compound	symmetry	case	theory	remark	result
RuSi (ruthenium monosilicide)	Pm-3m	vacancy-mediated Os diffusion, on the Ru sublattice, in a pair with one Ru vacancy	optB86b-vdW on r2SCAN geometries	not checked against measurements	vacancy–solute binding energy, positive for attraction 0.05 eV
Si(100) 2×1 with both atoms of every dimer bearing one Cl	-	etch step (*Si)2(*SiCl)SnCl + Cl(g) → (*Si)2SnCl2 + *SiCl• (Cl• breaking the Sn-Si dimer bond, from the Sn side; Sn in place of the reacting Si atom), 1.18 nm² surface cell	r2SCAN+rVV10	without the halogen atom's spin-orbit coupling	ZPVE correction to the adsorption energy before reaction 0.01 eV
a-Al2O3/a-In3GaZn2O8 stack	-	O atom (bonded to 1 Ga at 1.91 Å, 1 Zn at 1.94 Å and 1 In at 2.24 Å; 3.0 Å from the defect's centre; 2.6 Å into the amorphous In3GaZn2O8 from the interface) at an O vacancy with added N (charge +1; 0.1 Å into the amorphous In3GaZn2O8 from the interface) in a stack	r2SCAN ΔSCF on HSE06 geometries	atoms' shifts narrowly missed their lab check; one small model of the interface	O 1s XPS peak shift toward higher binding energy from the average position inside the amorphous In3GaZn2O8 before the defect is introduced 0.32 eV
isolated Mn adatom on Cu(111) under 1.5% biaxial compressive strain	-	-	PBEsol	the same calculation in r2SCAN+rVV10 missed its lab check on metal adatoms	atomic adsorption energy with respect to the isolated atom (negative means binding) -2.814 eV
elementary step IrO2* + * → IrO* + O* on Ir(100)	-	-	harmonic transition-state theory on RPBE//rev-vdW-DF2	-	log10 of the forward rate coefficient in s⁻¹ at 200 °C 9.8; log10 of the forward rate coefficient in s⁻¹ at 300 °C 10.4; log10 of the forward rate coefficient in s⁻¹ at 400 °C 10.8; log10 of the reverse reaction rate per site in s⁻¹ at unit coverages and 300 °C 2.3
MoCl5 on fluorinated anatase TiO2(101) (5.2 terminal and 5.2 bridging F per nm²)	-	undissociated, 0.86 molecules/nm²	HSE06-D3//r2SCAN+rVV10	not checked against measurements; the program warned about an electronic state; the gap nearly closes, so it's sensitive to the cell and method	Ead (negative values indicate attraction to the surface) -0.59 eV
Ga on Si's site near the interface of SiO2 on the polar faces of GaN	-	5.9 Å into the amorphous SiO2 from interface 1, the Ga face, (0001), of GaN against SiO2, at a site bonded to 4 O	HISS	one site in one model; the same calculation in HSE06 missed its lab check	0/-1 trap level above the GaN valence band edge 0.57 eV
3C-silicon carbide	-	B at the Si position (B_Si), overall spin moment 1 μB when the defect charge is 0, 0 μB when it is -1	HSE06 + one-dimensional multiphonon theory	such values missed their lab check badly, and real capture can be far faster	electron-capture cross section of the 0 charge state at room temperature, direct multiphonon process 6.9e-17 cm²; electron-capture cross section of the 0 charge state at 150 K, direct multiphonon process 5.3e-17 cm²; electron-capture cross section of the 0 charge state at 450 K, direct multiphonon process 1e-16 cm²; direct multiphonon rate coefficient for electron capture at room temperature into the defect with initial charge q = 0 1.4e-09 cm³/s; thermal activation energy of σn near 300 K, electron capture at q = 0 0.02 eV
Ta (tantalum)	Im-3m	Rh at a substitutional site (Rh_Ta)	optB86b-vdW on r2SCAN geometries	not checked against measurements	solution energy of Rh relative to bulk Rh -1.27 eV
clean Ti(0001) surface	-	C atom (in C2H3O; bonded to 3 H and C) of reacted acetic acid (split into C2H3O (on Ti) and OH (on Ti)), 0.84 nm⁻² coverage	r2SCAN ΔSCF on r2SCAN+rVV10 geometries	its lab check passed, but had no case like this; other products may be lower	C 1s core-level binding energy (CLBE, Fermi-level reference, aligned to one measured peak) 285.02 eV
α-alumina	-	Pb at the Al position (Pb_Al), charge 0, spin 1/2, about C3 symmetry, nucleus: Al with 6 O at 1.88 to 1.96 Å, 2.96 Å from the atom with the most spin	HSE06	the isotropic part lacks core polarization	²⁷Al Fermi contact coupling A_iso -2.72 MHz; ²⁷Al dipolar hyperfine coupling b (A∥ = a_iso + 2b) 0.38 MHz
amorphous multicomponent oxide with In, Ga and Zn cations in a mole ratio of 2:1:2	-	11 non-hydroxyl O atoms (those within 4 Å of the defect) at interstitial H (charge -1; as a hydroxyl; nearest metals In at 2.6 Å, Zn at 2.6 Å, Zn at 2.6 Å, In at 2.7 Å and In at 2.8 Å)	r²SCAN	not checked against measurements; a learned potential made the glass; it may ionize in a larger cell; metals trap two of the electrons, and in HSE06 such forms are almost never as stable as charge +1; without the cell's charged background, about 0.2 eV higher per unit of positive charge	average initial-state O 1s BE shift vs. the same atoms in the defect-free cell -0.12 eV
wurtzite aluminum nitride	-	Sc–Zr defect pair (Sc_Al–Zr_Al), q = +1	r²SCAN	-	mean Bader charge per atom for 2 N atoms lying 3.1 Å from the defect center -2.24 e; q_Bader(N) for one atom 3.5 Å from the defect center -2.20 e; q_Bader(Al) for one atom 3.7 Å from the defect center 2.40 e; q_Bader(Al) for one atom 4.1 Å from the defect center 2.40 e; q_Bader(N) for one atom 4.2 Å from the defect center -2.39 e; mean Bader charge per atom for 2 Al atoms lying 4.4 Å from the defect center 2.40 e
Cr in bcc Mo at the Σ = 3 symmetric tilt boundary, GB plane (112), rotation axis [1-10]	-	areal solute density 1/0.73 nm⁻²	RPBE	the same calculation in r2SCAN missed its lab check	minimum segregation energy over all sites, relative to a substitutional site in bulk Mo (negative if bound) -0.05 eV
fluorinated m-HfO2(-111) with 18.3 F/nm²	-	ligand transfer F* + Htfac → tfac* + HF (tfac = trifluoroacetylacetonate), which hands tfac to a top Hf atom (originally bonded to 5 F and 3 O), 1.31 nm² surface cell	rev-vdW-DF2//r2SCAN+rVV10	not checked against measurements; the starting site has a lower form; the surface is metastable, as it has a lower form	adsorption energy before reaction (negative if bound) -0.77 eV; ΔE_rxn (separated reactants → separated products) -0.06 eV; reaction energy from the separated reactants to the adsorbed products, before desorption 0.79 eV
adlayer of EtCp on Al-terminated Ni2Al3(10-11)	-	surface cell area 1.93 nm²	RPBE//rev-vdW-DF2	not checked against measurements	adlayer formation energy per adsorbate at 0.5/nm², with gaseous CH4 and H2 as reference states 7.33 eV; adlayer formation energy per adsorbate at 1.0/nm², with gaseous CH4 and H2 as reference states 7.47 eV; adlayer formation energy per adsorbate at 1.6/nm², with gaseous CH4 and H2 as reference states 7.67 eV; adlayer formation energy per adsorbate at 2.1/nm², with gaseous CH4 and H2 as reference states 7.75 eV; adlayer formation energy per adsorbate at 2.6/nm², with gaseous CH4 and H2 as reference states 7.81 eV; adlayer formation energy per adsorbate at 3.1/nm², with gaseous CH4 and H2 as reference states 8.13 eV
the aqueous equilibrium [Ga(C3H4N2)2(H2O)4]³⁺ + C3H4N2 ⇌ [Ga(C3H4N2)3(H2O)3]³⁺ + H2O	-	ligand, in any protonation state: imidazole	r2SCAN-D4/SMD//B3LYP-D4 with 12 explicit outer waters	the same calculation in ωB97M-V/SMD missed its lab check; the method's mean absolute error on like measurements is 2.9 log units	log10 of the association constant at 25 °C 3.3
a free-standing (110) film of 6 cation layers cut from rutile (P42/mnm) TiO2	-	2×1 cell, bare, doped with 1 Be for Ti and 1 O vacancy per 38 Å² cell, dopants in the middle layers	r2SCAN+rVV10	not checked against measurements; the k-mesh can miss a band edge	ionization energy of the surface with the higher vacuum level 7.80 eV; ionisation energy I measured to the lower of the slab's two vacuum levels 7.70 eV; depth of the conduction band minimum below the higher of the two surface vacuum levels 5.38 eV; depth of the conduction band minimum below the lower of the two surface vacuum levels 5.28 eV; calculated bandgap energy (counting any surface states) 2.42 eV
hydrogenated amorphous carbon (a-C:H) with 36% H (modelled as C96H54)	-	reaction C-C + HBr → C-Br + H-C of one molecule with one C-C bond, at the bond with the lowest transition state found	r2SCAN+rVV10	barely checked against measurements; the glass is a bond-switching model; probably about 0.2 eV too low, to judge by coupled cluster on molecules; the molecule may have easier ways to react	E_act with respect to the molecule's most favorable state next to the bond 0.75 eV
monoclinic zirconia	P21/c	Au at the Zr position (Au_Zr), overall spin moment 1 μB when the defect charge is 0, 0 μB when it is -1	r²SCAN	one charge is never the lowest (negative U); from an extrapolated curve; such values missed their lab check	Franck–Condon shift dFC in charge state 0, from the geometry of charge state -1 0.96 eV; dimensionless Huang–Rhys coupling constant S for the defect relaxing in charge state 0 from its charge -1 geometry 25
(001)-oriented polar orthorhombic Hf0.5Zr0.5O2 (space group Pca2_1) between short-circuited oxygen-terminated RuO2(100) electrodes	-	8 cation planes thick, ordered alloy, rutile RuO2 strained to fit the film, abrupt single-domain model, polarization counted from cubic fluorite, with 1 O removed for each outermost cation at its top interface	LDA on r2SCAN+rVV10 geometries	not checked against measurements; an electrode reconstructed; an energy is sensitive to spin	energy difference between polarization states (up minus down) 0.29 J/m²
hexagonal boron nitride	-	Mg–Mg defect pair (Mg_B–Mg_B), at the measured lattice, charge -1, spin 1/2, about C1 symmetry, nucleus: Mg with 4 N at 1.92 to 2.27 Å, part of the defect, 1.92 Å from the atom with the most spin	DD-PBE0 on HSE06 geometries	this charge is never the stable one	spin-up minus spin-down electron count in the atom's Voronoi cell 0.015 electrons
In2O3 in non-crystalline form	-	reaction In-O + NH3 → In-NH2 + H-O of one molecule with one In-O bond, for a single typical 2.16 Å bond, target In 6-fold coordinated by O, leaving O 4-fold by In at 100°, 110° and 127° to the bond	r2SCAN+rVV10	this method missed its lab check on reaction energies; a learned potential made the glass; other bonds change too; the search is unsure in glasses with a metal	ΔG_rxn (25 °C, each gas at 1 bar) 2.53 eV; ΔG_rxn (400 °C, each gas at 1 bar) 3.21 eV; ΔG_rxn (900 °C, each gas at 1 bar) 4.08 eV
a-InZnO (In:Zn = 5:1)	-	O atom (bonded to 2 In and 1 Zn; 2.78 Å from the defect) at an O vacancy holding one H (charge -1; as H on metal; the missing O was bonded to 3 In; nearest metals In at 1.9 Å, In at 2.0 Å, In at 3.4 Å, In at 3.5 Å and Zn at 3.5 Å)	HSE06 on r2SCAN geometries	such values missed their lab check; a learned potential made the glass; it may ionize in a larger cell; metals trap two of the electrons, and in HSE06 such forms are almost never as stable as charge +1	¹⁷O quadrupole coupling C_Q (eQV_zz/h) 4.69 MHz